Relaxed structures from a DFT study of Re on Al's site in Al7BN8 (Cm)

They can include metastable forms and reference structures, such as a clean host or a free molecule. Learned potentials proposed many of the starting structures, and made any amorphous part.

A periodic cell (Al104B15N120Re, charge +3, atomic moments summing to 0.9 μB), relaxed in r2SCAN with forces of up to 0.17 eV/Å left:
240
Lattice="9.7746 -9.1373 5.2844 -9.7746 -9.1373 -5.2844 4.8652 -9.1373 -10.5552" pbc="T T T"
N -1.662 -16.518 -13.161
Al 0.07 -22.866 -13.144
Al 0.076 -19.793 -13.112
Al -4.804 -16.763 -13.071
Al 0.091 -13.646 -13.115
N -1.886 -19.697 -13.017
N 0.808 -21.327 -12.293
N 0.643 -18.263 -12.281
N -4.212 -15.229 -12.278
N 0.856 -15.165 -12.27
Al -2.388 -15.056 -12.206
B -2.572 -18.693 -12.046
N 2.971 -21.331 -10.683
N -1.94 -18.353 -10.695
N 2.981 -15.218 -10.674
N -1.911 -12.162 -10.665
Al -0.009 -18.294 -10.563
Al -0.012 -12.164 -10.552
N 3.18 -24.382 -10.549
Al 0.124 -21.341 -10.532
N 3.126 -18.281 -10.538
Al -4.898 -15.224 -10.549
N -1.749 -15.226 -10.517
Al 0.131 -15.214 -10.523
N 3.138 -12.165 -10.531
Al 2.497 -22.887 -9.652
N 0.589 -16.787 -9.659
Al 2.484 -16.787 -9.659
N -4.283 -16.735 -9.65
Al -2.412 -16.726 -9.653
Al 2.489 -13.66 -9.651
N 5.586 -25.896 -9.628
N 5.51 -22.814 -9.638
N 0.6 -19.784 -9.647
Al 2.485 -19.771 -9.649
N 5.498 -19.825 -9.642
N 5.493 -16.726 -9.641
N -4.273 -13.729 -9.643
Al -2.392 -13.72 -9.625
N 0.608 -13.665 -9.64
N 5.497 -13.725 -9.638
N 0.606 -10.668 -9.638
Al 2.474 -10.686 -9.648
N 5.503 -10.621 -9.628
Al 4.94 -22.848 -7.855
Al 0.074 -19.818 -7.863
Al 4.954 -19.782 -7.863
Al 9.842 -19.785 -7.852
Al 4.948 -16.77 -7.869
Al 0.062 -16.748 -7.874
Al 9.837 -16.736 -7.859
Al -4.816 -13.691 -7.864
Al 0.066 -13.714 -7.866
Al 4.943 -13.715 -7.867
Al -4.811 -10.676 -7.882
Al 4.909 -10.723 -7.864
Al 0.063 -10.641 -7.867
N 3.04 -22.978 -7.805
N 7.924 -19.893 -7.799
N 3.035 -19.677 -7.812
N 3.029 -16.884 -7.821
N -1.854 -16.639 -7.82
N 7.922 -16.622 -7.802
N 7.929 -13.854 -7.808
N -1.85 -13.826 -7.797
N 3.03 -13.576 -7.811
N -6.728 -10.763 -7.811
N 3.022 -10.788 -7.808
N -1.856 -10.521 -7.804
N 3.076 -7.514 -7.812
N 7.941 -22.609 -7.744
N 0.663 -21.328 -7.003
Al 2.501 -21.32 -6.988
N 5.706 -21.315 -7.018
B 7.348 -21.268 -6.977
N 10.442 -21.281 -6.975
N 0.819 -18.28 -7.034
B 2.449 -18.284 -7.028
N 5.54 -18.272 -7.002
Al 7.378 -18.26 -6.983
N 10.602 -18.26 -7.009
B 7.336 -15.253 -7.007
N -4.067 -15.228 -7.03
B -2.441 -15.227 -7.011
N 0.651 -15.234 -7.018
Al 2.489 -15.235 -7.023
N 5.705 -15.238 -7.027
N 10.432 -15.232 -6.987
Al 7.37 -12.281 -6.954
B -7.321 -12.184 -7.009
N -4.231 -12.175 -7.001
Al -2.391 -12.177 -6.99
N 0.813 -12.178 -7.028
B 2.438 -12.186 -7.015
N 5.536 -12.206 -6.995
N 5.728 -9.214 -6.978
N -4.08 -9.128 -7.05
B -2.424 -9.136 -7.03
N 0.651 -9.133 -6.999
Al 2.485 -9.147 -6.985
N 2.985 -18.287 -5.427
N 12.764 -18.261 -5.388
N -1.913 -15.232 -5.416
N 7.862 -15.239 -5.403
N -6.783 -12.172 -5.397
N 2.975 -12.173 -5.421
N -1.93 -9.146 -5.408
N 2.981 -6.094 -5.404
N 3.141 -21.322 -5.262
Al 5.018 -21.316 -5.261
Al 0.121 -18.282 -5.284
Al 4.883 -18.279 -5.292
N 8.02 -18.266 -5.259
Al 9.892 -18.265 -5.258
Al -0.021 -15.234 -5.311
N 3.132 -15.229 -5.298
Al 5.012 -15.234 -5.28
Al 9.759 -15.235 -5.279
Al -4.883 -12.195 -5.288
N -1.762 -12.184 -5.263
Al 0.111 -12.177 -5.279
Al 4.87 -12.197 -5.278
Al -4.617 -9.153 -5.28
N -6.599 -9.144 -5.271
Al -0.013 -9.142 -5.286
N 3.119 -9.142 -5.259
Al 0.137 -6.085 -5.264
N 8.017 -12.214 -5.243
Al 4.976 -9.156 -5.205
Al 2.485 -16.737 -4.471
Al 2.474 -13.725 -4.462
N 0.622 -19.816 -4.366
Al 2.5 -19.831 -4.39
N 5.497 -19.768 -4.365
Al 7.377 -19.751 -4.366
Al -2.398 -16.784 -4.389
N 5.489 -16.775 -4.368
Al 7.374 -16.785 -4.374
N 0.614 -16.731 -4.389
N 10.392 -16.723 -4.355
Al 12.262 -16.718 -4.362
N -4.271 -13.683 -4.367
Al -2.396 -13.683 -4.386
N 0.603 -13.733 -4.393
N 5.49 -13.694 -4.363
Al 7.376 -13.704 -4.357
N 10.394 -13.748 -4.358
Al -2.384 -10.709 -4.357
N 0.598 -10.639 -4.366
Al 2.477 -10.633 -4.369
N -4.243 -7.594 -4.374
Al -2.33 -7.581 -4.374
N 0.594 -7.641 -4.363
Al 2.48 -7.648 -4.368
N 0.616 -4.537 -4.363
Al 2.497 -4.531 -4.369
Al 7.368 -10.762 -4.307
Al -7.279 -10.688 -4.336
N -4.292 -10.693 -4.346
N 5.492 -10.708 -4.347
Re -7.127 -7.586 -4.311
Al 0.047 -16.786 -2.63
Al 9.842 -16.761 -2.58
Al 4.972 -16.72 -2.603
N 3.015 -16.577 -2.581
N 3.007 -13.882 -2.585
Al 0.043 -13.662 -2.63
Al 4.964 -13.723 -2.594
Al 9.853 -13.702 -2.58
Al 0.077 -10.668 -2.584
Al 4.945 -10.655 -2.569
Al -4.617 -7.555 -2.562
Al 0.079 -7.6 -2.576
Al 4.955 -7.627 -2.578
Al 0.097 -4.574 -2.58
N -1.84 -16.874 -2.54
N 7.92 -16.877 -2.523
N -1.85 -13.586 -2.534
N 7.929 -13.589 -2.519
N -1.845 -10.793 -2.521
N 7.928 -10.8 -2.503
N 3.032 -10.556 -2.53
N 3.038 -7.742 -2.53
N -1.852 -7.484 -2.521
N -1.814 -4.672 -2.509
N 3.039 -4.426 -2.518
B 2.348 -15.219 -2.192
Al 2.499 -18.263 -1.78
N 0.86 -15.23 -1.823
N 0.676 -18.257 -1.716
Al -2.375 -15.235 -1.715
N 5.537 -15.224 -1.708
Al 7.396 -15.227 -1.708
N 10.609 -15.237 -1.737
B 12.234 -15.219 -1.707
B -2.425 -12.19 -1.719
N 0.656 -12.195 -1.726
Al 2.489 -12.193 -1.711
N 5.7 -12.195 -1.738
B 7.348 -12.192 -1.71
Al -2.363 -9.146 -1.702
N 0.825 -9.139 -1.74
B 2.454 -9.134 -1.72
N 5.544 -9.143 -1.721
Al 7.384 -9.141 -1.705
N 0.668 -6.089 -1.718
Al 2.507 -6.091 -1.708
B -2.393 -6.044 -1.698
Al -2.362 -3.02 -1.701
N 0.838 -3.03 -1.736
N 7.878 -12.175 -0.122
N 2.989 -9.129 -0.133
Al 0.173 -15.176 -0.04
Al 5.025 -15.178 0.039
N 8.024 -15.217 0.021
Al 0.002 -12.17 -0.006
N 3.157 -12.174 0.007
Al 5.04 -12.164 0.025
Al 9.778 -12.178 -0.004
Al 0.14 -9.135 0.021
Al 4.888 -9.13 -0.003
N 8.026 -9.134 0.016
Al 0.014 -6.091 0
N 3.147 -6.09 0.014
Al 5.02 -6.094 0.014
Al 0.14 -3.052 0.016
Al -0.011 -0.038 -0.027
N 3.123 -15.143 0.189
Al 7.432 -13.714 0.931
Al 2.514 -10.664 0.904
N 5.512 -10.621 0.924
Al 7.391 -10.619 0.911
Al 2.507 -7.578 0.906
N 5.503 -7.636 0.918
Al 2.508 -4.615 0.909
N 5.551 -13.687 0.954
Al 2.506 -13.546 1.021
Al 9.858 -10.65 2.689
N 7.95 -10.516 2.757
B 7.353 -9.128 3.544

A periodic cell (Al41B6N48Re, charge +4), relaxed in HSE06:
96
Lattice="9.7657 0 0.0055 4.8829 -9.1373 0.0027 -0.0177 0 -10.5579" pbc="T T T"
N 8.038 -9.079 -10.506
Al 9.902 -6.056 -10.519
N 12.938 -6.098 -10.545
N 8.019 -3.041 -10.545
Al 9.899 -3.046 -10.535
N 7.939 -6.075 -10.387
N 5.614 -7.614 -9.618
Re 7.458 -7.577 -9.606
N 10.42 -7.586 -9.641
Al 12.31 -7.585 -9.642
Al 2.523 -4.604 -9.629
N 10.406 -4.568 -9.606
N 5.508 -4.538 -9.641
Al 2.461 -1.555 -9.592
Al 7.364 -1.554 -9.635
N 5.463 -1.545 -9.626
N 10.37 -1.477 -9.621
Al 7.361 -4.4 -9.533
N 8.045 -7.454 -7.953
Al 4.949 -4.583 -7.851
Al 10.032 -7.571 -7.844
N 12.831 -7.532 -7.807
N 3.051 -4.727 -7.786
Al 9.853 -4.541 -7.834
N 7.931 -4.353 -7.756
N 7.892 -1.657 -7.796
Al 9.787 -1.581 -7.85
Al 4.956 -1.518 -7.834
Al 4.947 -7.64 -7.746
N 2.998 -1.422 -7.74
N 10.403 -9.124 -7
N 5.56 -6.106 -7.001
N 10.632 -6.055 -6.995
B 12.24 -6.044 -6.955
N 5.698 -3.048 -7.016
B 7.335 -3.012 -6.978
N 10.428 -3.046 -6.972
N 0.843 -0.078 -6.982
Al 7.372 -0.026 -6.975
Al 7.371 -5.925 -6.947
Al 2.49 -3.128 -6.94
B 2.308 -0.435 -6.774
N 12.739 -6.099 -5.406
N 7.851 -3.032 -5.404
N 2.943 -0.091 -5.434
Al 4.864 -6.094 -5.275
N 8.018 -6.108 -5.276
Al 9.898 -6.094 -5.251
Al 5.003 -3.054 -5.26
Al 9.75 -3.053 -5.26
Al 4.872 -0.028 -5.285
N 7.993 -0.014 -5.256
N 3.127 -3.074 -5.232
Al 0.08 -0.038 -5.216
Al 7.342 -7.621 -4.47
N 10.343 -7.655 -4.373
Al 12.231 -7.659 -4.385
N 5.479 -7.61 -4.383
Al 2.477 -4.557 -4.354
N 5.495 -4.604 -4.375
Al 7.367 -4.583 -4.421
N 5.475 -1.509 -4.359
Al 7.354 -1.497 -4.36
N 10.363 -4.555 -4.346
Al 2.478 -1.626 -4.311
N 10.372 -1.566 -4.328
Al 4.913 -7.654 -2.619
Al 9.839 -7.591 -2.601
N 7.879 -7.452 -2.583
N 7.884 -4.758 -2.559
Al 9.84 -4.591 -2.581
Al 4.923 -4.521 -2.619
Al 4.959 -1.541 -2.585
Al 9.821 -1.529 -2.568
N 12.779 -7.76 -2.529
N 3.02 -4.434 -2.503
N 3.036 -1.646 -2.479
N 7.906 -1.394 -2.511
B 7.217 -6.094 -2.201
Al 7.357 -9.128 -1.78
N 10.582 -9.131 -1.762
N 5.736 -6.1 -1.821
B 7.338 -0.004 -1.776
N 5.54 -9.127 -1.706
N 10.412 -6.097 -1.699
Al 12.267 -6.101 -1.713
B 2.441 -3.059 -1.711
N 5.536 -3.053 -1.715
Al 7.365 -3.058 -1.707
N 10.583 -3.053 -1.725
Al 5.04 -6.007 -0.061
N 2.982 -3.033 -0.106
N 7.856 0 -0.118
Al 4.88 -3.034 -0.008
Al 9.724 -0.067 -0.035
Al 5.181 -0.002 0.002

A periodic cell (Al41B6N48Re, charge +3, net moment 1 μB), relaxed in HSE06:
96
Lattice="9.7657 0 0.0055 4.8829 -9.1373 0.0027 -0.0177 0 -10.5579" pbc="T T T"
N 8.022 -9.131 -10.529
Al 9.863 -6.056 -10.52
N 12.938 -6.099 -10.546
N 8.015 -3.038 -10.542
Al 9.895 -3.05 -10.531
N 7.961 -6.033 -10.37
N 5.573 -7.625 -9.632
Re 7.478 -7.593 -9.593
N 10.411 -7.594 -9.648
Al 12.3 -7.586 -9.646
Al 2.524 -4.609 -9.634
N 10.413 -4.569 -9.606
N 5.496 -4.539 -9.64
Al 7.365 -1.551 -9.639
Al 2.464 -1.55 -9.607
N 5.466 -1.549 -9.627
N 10.368 -1.485 -9.623
Al 7.36 -4.425 -9.544
N 8.094 -7.396 -7.913
Al 4.952 -4.583 -7.853
Al 9.791 -1.578 -7.855
Al 4.962 -7.636 -7.788
Al 9.999 -7.566 -7.846
N 12.831 -7.521 -7.805
N 3.054 -4.724 -7.787
Al 9.847 -4.545 -7.838
N 7.922 -4.339 -7.75
N 7.895 -1.646 -7.796
Al 4.958 -1.513 -7.837
N 2.999 -1.422 -7.741
N 10.409 -9.123 -7
N 5.556 -6.104 -7
N 10.641 -6.054 -6.994
B 12.241 -6.052 -6.962
Al 7.375 -5.938 -6.955
N 5.696 -3.044 -7.015
B 7.337 -3.015 -6.984
N 10.426 -3.047 -6.973
N 0.845 -0.076 -6.984
Al 7.375 -0.014 -6.978
Al 2.489 -3.127 -6.947
B 2.311 -0.426 -6.781
N 12.741 -6.1 -5.4
N 7.851 -3.028 -5.399
N 2.945 -0.089 -5.432
Al 4.866 -6.096 -5.281
N 8.016 -6.098 -5.267
Al 9.896 -6.092 -5.256
Al 5.002 -3.053 -5.261
Al 9.749 -3.053 -5.261
Al 4.873 -0.026 -5.289
N 7.994 -0.011 -5.254
N 3.125 -3.074 -5.236
Al 0.083 -0.033 -5.223
Al 7.346 -7.615 -4.466
N 10.343 -7.654 -4.37
Al 12.232 -7.657 -4.38
N 5.482 -7.609 -4.382
Al 2.479 -4.558 -4.355
N 5.492 -4.602 -4.374
Al 7.365 -4.581 -4.417
N 5.475 -1.507 -4.359
Al 7.355 -1.494 -4.359
N 10.365 -4.553 -4.347
Al 2.476 -1.624 -4.314
N 10.369 -1.564 -4.33
Al 4.918 -7.655 -2.616
Al 9.839 -7.592 -2.595
N 7.881 -7.453 -2.582
N 7.886 -4.755 -2.557
Al 9.84 -4.594 -2.579
Al 4.925 -4.527 -2.614
Al 4.957 -1.541 -2.584
Al 9.82 -1.529 -2.566
N 12.782 -7.76 -2.528
N 3.022 -4.437 -2.506
N 3.034 -1.652 -2.49
N 7.906 -1.398 -2.511
B 7.222 -6.095 -2.181
Al 7.361 -9.133 -1.764
N 10.582 -9.134 -1.757
N 5.736 -6.099 -1.821
B 7.34 -0.005 -1.76
N 5.539 -9.133 -1.712
N 10.417 -6.097 -1.701
Al 12.267 -6.102 -1.707
B 2.443 -3.062 -1.71
N 5.536 -3.054 -1.717
Al 7.367 -3.06 -1.701
N 10.582 -3.056 -1.726
N 2.983 -3.042 -0.113
N 7.862 -0.001 -0.125
Al 5.054 -6.04 -0.043
Al 4.879 -3.041 -0.006
Al 5.137 -0.009 0.004
Al 9.74 -0.044 -0.022

A periodic cell (Al41B6N48Re, charge +2, net moment 2 μB), relaxed in HSE06 with forces of up to 0.27 eV/Å left:
96
Lattice="9.7657 0 0.0055 4.8829 -9.1373 0.0027 -0.0177 0 -10.5579" pbc="T T T"
N 12.895 -6.109 -10.527
N 8.014 -3.041 -10.537
Al 9.889 -3.044 -10.538
N 5.573 -7.632 -9.64
Re 7.537 -7.642 -9.632
N 10.283 -7.59 -9.636
Al 12.232 -7.582 -9.636
Al 2.498 -4.609 -9.637
N 10.381 -4.583 -9.626
N 5.484 -4.547 -9.633
Al 7.352 -4.472 -9.604
Al 2.457 -1.563 -9.617
N 5.485 -1.561 -9.63
Al 7.374 -1.562 -9.629
N 10.361 -1.489 -9.628
N 7.944 -7.715 -7.755
Al 4.947 -7.613 -7.823
Al 9.911 -7.607 -7.81
N 12.8 -7.5 -7.811
N 3.035 -4.708 -7.793
Al 4.946 -4.579 -7.848
Al 9.84 -4.55 -7.847
N 7.921 -4.428 -7.79
N 7.908 -1.661 -7.788
Al 4.955 -1.517 -7.847
Al 9.819 -1.548 -7.844
N 3.022 -1.393 -7.786
N 5.54 -6.097 -6.995
N 10.604 -6.075 -7.003
B 12.227 -6.068 -6.978
Al 2.494 -3.066 -6.967
N 5.705 -3.047 -7.014
B 7.329 -3.028 -6.981
N 10.425 -3.046 -6.986
N 0.825 -0.017 -7.009
N 5.541 -0.004 -6.992
Al 7.384 -0.013 -6.975
Al 7.366 -6.021 -6.942
B 2.412 -0.111 -6.929
N 12.739 -6.094 -5.407
N 7.854 -3.045 -5.404
N 2.968 -0.022 -5.415
Al 4.871 -6.094 -5.272
N 3.137 -3.054 -5.254
Al 5.013 -3.052 -5.257
Al 9.755 -3.047 -5.272
Al 4.877 -0.011 -5.275
N 8.014 -0.003 -5.256
N 8.023 -6.094 -5.249
Al 9.902 -6.087 -5.245
Al 0.118 -0.009 -5.245
Al 12.253 -7.652 -4.373
N 5.494 -7.594 -4.361
Al 7.369 -7.587 -4.385
N 10.368 -7.645 -4.361
N 5.495 -4.6 -4.36
Al 7.373 -4.597 -4.37
Al 2.492 -4.54 -4.366
N 10.377 -4.541 -4.352
Al 2.488 -1.58 -4.364
N 5.493 -1.503 -4.361
Al 7.374 -1.491 -4.366
N 10.376 -1.553 -4.348
Al 4.947 -7.633 -2.591
Al 9.844 -7.601 -2.587
Al 9.846 -4.58 -2.582
Al 4.951 -4.548 -2.59
Al 4.963 -1.546 -2.591
Al 9.834 -1.52 -2.577
N 12.799 -7.755 -2.519
N 7.913 -7.48 -2.52
N 7.915 -4.715 -2.518
N 3.035 -4.438 -2.513
N 3.041 -1.663 -2.517
N 7.919 -1.388 -2.513
N 5.714 -6.093 -1.753
B 7.311 -6.078 -1.827
Al 2.48 -0.018 -1.777
N 5.718 -0.002 -1.761
B 7.345 0 -1.757
N 10.434 -6.094 -1.719
Al 12.276 -6.098 -1.708
B 2.452 -3.061 -1.728
N 5.546 -3.048 -1.714
Al 7.382 -3.045 -1.703
N 10.595 -3.049 -1.731
N 0.657 0 -1.711
N 12.731 -9.129 -0.103
N 7.879 -6.047 -0.133
N 2.984 -3.054 -0.121
Al 5.02 -6.065 -0.004
Al 9.821 -6.047 -0.011
Al 4.883 -3.052 -0.005
N 3.169 -0.057 -0.008
Al 5.122 -0.036 -0.008
Al 9.747 -0.021 -0.008

A periodic cell (Al41B6N48Re, charge +1, net moment 1 μB), relaxed in HSE06 with forces of up to 0.26 eV/Å left:
96
Lattice="9.7657 0 0.0055 4.8829 -9.1373 0.0027 -0.0177 0 -10.5579" pbc="T T T"
Al 4.865 -9.132 -10.552
Al 4.998 -6.078 -10.548
N 12.883 -6.107 -10.529
N 8.016 -3.042 -10.541
Al 9.891 -3.043 -10.539
N 5.54 -7.615 -9.629
Re 7.571 -7.613 -9.6
N 10.277 -7.602 -9.638
Al 12.223 -7.585 -9.639
Al 2.487 -4.61 -9.643
N 10.37 -4.59 -9.632
N 5.486 -4.546 -9.636
Al 7.36 -4.499 -9.63
N 5.502 -1.57 -9.63
Al 7.383 -1.563 -9.635
Al 2.468 -1.536 -9.641
N 10.366 -1.489 -9.633
Al 4.949 -4.585 -7.854
Al 9.831 -4.561 -7.854
Al 4.952 -1.521 -7.856
Al 4.946 -7.609 -7.841
Al 9.869 -7.619 -7.814
N 12.789 -7.498 -7.807
N 3.031 -4.713 -7.798
N 7.914 -4.438 -7.796
N 7.914 -1.665 -7.792
Al 9.829 -1.545 -7.848
N 3.025 -1.402 -7.799
N 7.925 -7.784 -7.681
N 5.54 -6.098 -6.991
N 10.592 -6.086 -7.007
B 12.219 -6.081 -6.988
Al 2.494 -3.062 -6.98
N 5.704 -3.051 -7.016
N 10.422 -3.054 -6.992
B 7.329 -3.04 -6.99
B 2.423 -0.059 -6.95
N 0.814 -0.015 -7.009
N 5.541 -0.01 -6.992
Al 7.382 -0.015 -6.979
Al 7.371 -6.054 -6.949
N 12.736 -6.098 -5.408
N 7.854 -3.05 -5.408
N 2.966 -0.026 -5.398
Al 4.869 -6.098 -5.274
N 3.132 -3.057 -5.26
Al 5.009 -3.053 -5.261
Al 9.755 -3.051 -5.277
Al 0.12 -0.011 -5.251
Al 4.872 -0.014 -5.276
N 8.013 -0.006 -5.256
N 8.018 -6.095 -5.245
Al 9.896 -6.092 -5.247
Al 12.253 -7.654 -4.371
N 5.491 -7.597 -4.36
Al 7.37 -7.592 -4.373
N 10.37 -7.647 -4.361
N 5.488 -4.6 -4.362
Al 7.368 -4.599 -4.37
Al 2.491 -4.543 -4.37
N 10.376 -4.545 -4.355
Al 2.486 -1.579 -4.366
N 5.494 -1.507 -4.363
Al 7.375 -1.495 -4.368
N 10.372 -1.558 -4.349
Al 4.952 -7.632 -2.585
Al 9.838 -7.606 -2.584
Al 4.949 -4.553 -2.588
Al 9.84 -4.584 -2.582
Al 4.96 -1.546 -2.591
Al 9.838 -1.518 -2.573
N 12.803 -7.755 -2.521
N 7.913 -7.491 -2.523
N 7.913 -4.701 -2.531
N 3.033 -4.443 -2.518
N 3.039 -1.67 -2.523
N 7.923 -1.39 -2.518
N 5.697 -6.091 -1.752
B 7.312 -6.073 -1.781
Al 2.49 -0.021 -1.751
N 5.731 -0.005 -1.767
B 7.348 -0.002 -1.754
N 10.429 -6.098 -1.717
Al 12.27 -6.1 -1.706
B 2.454 -3.062 -1.729
N 10.595 -3.051 -1.734
N 5.545 -3.049 -1.716
Al 7.384 -3.044 -1.706
N 0.66 -0.001 -1.708
N 7.861 -6.028 -0.215
N 12.738 -9.131 -0.108
N 2.983 -3.06 -0.126
Al 9.778 -6.06 -0.009
Al 4.885 -3.053 -0.004
N 3.218 -0.073 -0.027
Al 5.111 -0.047 -0.014

A periodic cell (Al41B6N48Re), relaxed in HSE06 with forces of up to 0.36 eV/Å left:
96
Lattice="9.7657 0 0.0055 4.8829 -9.1373 0.0027 -0.0177 0 -10.5579" pbc="T T T"
Al 4.859 -3.041 -10.55
Al 4.885 -9.1 -10.532
Al 5.024 -6.088 -10.532
Al 9.701 -6.062 -10.55
N 12.89 -6.097 -10.52
N 8.012 -3.018 -10.534
Al 9.885 -3.038 -10.529
N 5.562 -7.608 -9.628
Re 7.694 -7.62 -9.622
N 10.289 -7.607 -9.632
Al 12.223 -7.572 -9.628
Al 2.482 -4.606 -9.639
N 10.366 -4.587 -9.627
N 5.472 -4.53 -9.627
Al 7.35 -4.488 -9.636
N 5.515 -1.563 -9.623
Al 2.463 -1.521 -9.63
Al 7.392 -1.542 -9.627
N 10.362 -1.485 -9.625
Al 4.975 -7.601 -7.863
Al 9.821 -4.56 -7.854
Al 4.95 -1.507 -7.853
Al 9.813 -7.615 -7.814
N 12.797 -7.48 -7.795
N 3.023 -4.703 -7.789
Al 4.942 -4.576 -7.849
N 7.902 -4.421 -7.786
N 7.917 -1.648 -7.783
Al 9.832 -1.53 -7.84
N 3.029 -1.4 -7.796
N 7.916 -7.783 -7.604
Al 12.263 -9.13 -6.973
N 5.532 -6.083 -6.983
N 10.586 -6.083 -7.004
B 12.213 -6.08 -6.989
Al 2.489 -3.049 -6.979
N 5.698 -3.04 -7.009
B 7.326 -3.035 -6.989
N 10.415 -3.048 -6.986
N 0.809 -0.002 -6.993
N 5.542 0 -6.986
B 7.304 -9.13 -6.928
Al 7.367 -6.064 -6.946
N 12.732 -6.088 -5.396
N 7.849 -3.036 -5.401
N 2.961 -0.016 -5.366
Al 9.748 -9.135 -5.271
Al 4.864 -6.088 -5.272
N 3.123 -3.046 -5.254
Al 5.001 -3.039 -5.258
Al 9.749 -3.043 -5.271
Al 4.998 -9.133 -5.241
N 12.89 -9.129 -5.245
N 8.009 -6.075 -5.23
Al 9.888 -6.084 -5.246
N 5.488 -7.583 -4.351
Al 7.37 -7.576 -4.355
N 10.367 -7.634 -4.351
Al 12.249 -7.641 -4.36
N 5.477 -4.585 -4.356
Al 7.358 -4.582 -4.366
Al 2.484 -4.534 -4.362
Al 2.478 -1.567 -4.357
N 5.488 -1.495 -4.356
Al 7.369 -1.482 -4.363
N 10.371 -4.537 -4.347
N 10.363 -1.548 -4.343
Al 4.954 -7.615 -2.573
Al 9.832 -7.594 -2.57
Al 9.83 -4.577 -2.569
Al 4.939 -4.539 -2.579
Al 4.952 -1.53 -2.582
Al 9.834 -1.506 -2.563
N 12.803 -7.74 -2.513
N 7.915 -7.486 -2.515
N 7.905 -4.664 -2.538
N 3.024 -4.433 -2.512
N 3.031 -1.664 -2.519
N 7.921 -1.375 -2.514
N 10.62 -9.132 -1.76
N 5.687 -6.069 -1.751
N 5.54 -9.129 -1.702
B 12.234 -9.124 -1.744
N 10.423 -6.088 -1.7
Al 12.263 -6.09 -1.687
B 7.3 -6.016 -1.739
B 2.448 -3.05 -1.72
N 5.538 -3.033 -1.708
Al 7.379 -3.024 -1.697
N 10.589 -3.041 -1.727
Al 2.487 -0.007 -1.739
N 7.84 -5.938 -0.242
N 12.747 -9.115 -0.103
N 2.975 -3.053 -0.12
N 3.24 -0.105 -0.041
Al 5.115 -0.043 -0.008

A periodic cell (Al41B6N48Re, charge -1, net moment 3 μB), relaxed in HSE06:
96
Lattice="9.7657 0 0.0055 4.8829 -9.1373 0.0027 -0.0177 0 -10.5579" pbc="T T T"
Al 4.883 -9.109 -10.538
Al 5.011 -6.068 -10.544
N 12.877 -6.093 -10.521
N 8.003 -3.056 -10.514
Al 4.869 -3.039 -10.543
Al 9.877 -3.031 -10.521
Al 5.016 -0.023 -10.548
N 5.498 -7.596 -9.619
N 10.268 -7.583 -9.623
Al 12.212 -7.57 -9.624
Al 2.485 -4.593 -9.635
Al 7.392 -4.61 -9.602
N 10.37 -4.575 -9.625
N 5.484 -4.533 -9.632
Al 7.381 -1.561 -9.628
Al 2.485 -1.469 -9.629
N 5.504 -1.547 -9.622
N 10.367 -1.479 -9.623
Re 7.561 -7.428 -9.504
Al 4.964 -4.577 -7.851
Al 9.795 -4.559 -7.853
Al 4.963 -7.601 -7.837
Al 9.809 -7.619 -7.796
N 12.787 -7.481 -7.788
N 3.033 -4.715 -7.787
N 7.919 -1.617 -7.787
Al 4.947 -1.51 -7.847
Al 9.833 -1.534 -7.84
N 3.035 -1.445 -7.782
N 7.896 -4.314 -7.734
N 7.925 -7.92 -7.539
Al 7.404 -6.091 -7.089
Al 12.265 -9.13 -6.963
N 5.545 -6.087 -6.987
N 10.589 -6.082 -7.002
B 12.217 -6.083 -6.992
Al 2.492 -3.07 -6.973
N 10.419 -3.053 -6.983
N 5.693 -3.029 -7.002
B 7.342 -3.018 -6.987
N 0.806 -0.021 -6.985
N 5.547 -0.005 -6.973
B 2.453 -0.056 -6.916
N 12.743 -6.093 -5.395
N 7.853 -3.009 -5.39
Al 4.881 -6.088 -5.281
N 8.004 -6.078 -5.301
Al 9.876 -6.085 -5.255
Al 5 -3.035 -5.256
Al 9.749 -3.044 -5.271
N 2.965 -0.061 -5.331
Al 4.864 -0.008 -5.261
N 12.891 -9.13 -5.233
N 3.123 -3.056 -5.244
Al 0.119 -0.007 -5.24
N 5.49 -7.587 -4.362
Al 7.375 -7.58 -4.405
N 10.372 -7.634 -4.357
Al 12.253 -7.639 -4.358
N 5.482 -4.584 -4.367
Al 7.365 -4.584 -4.421
Al 2.492 -4.545 -4.362
N 10.38 -4.542 -4.356
Al 2.476 -1.585 -4.328
N 10.359 -1.556 -4.33
N 5.491 -1.497 -4.337
Al 7.372 -1.482 -4.342
Al 4.959 -7.614 -2.584
Al 9.83 -7.592 -2.579
N 7.918 -7.482 -2.575
N 7.912 -4.65 -2.604
Al 9.83 -4.569 -2.584
Al 4.95 -4.538 -2.588
Al 4.947 -1.528 -2.563
Al 9.835 -1.503 -2.551
N 12.804 -7.739 -2.511
N 3.035 -4.434 -2.514
N 3.027 -1.666 -2.501
N 7.919 -1.375 -2.492
N 5.688 -6.07 -1.769
B 7.338 -6.036 -1.812
N 5.543 -9.12 -1.705
Al 7.385 -9.11 -1.705
N 10.607 -9.124 -1.738
B 12.227 -9.129 -1.719
N 10.435 -6.081 -1.719
Al 12.272 -6.085 -1.696
B 2.457 -3.036 -1.704
N 5.544 -3.037 -1.706
Al 7.387 -3.049 -1.688
N 10.588 -3.041 -1.72
N 7.873 -5.954 -0.385
N 12.745 -9.116 -0.1
N 2.982 -3.048 -0.115
Al 9.737 -6.038 -0.009
N 3.193 -0.065 -0.028
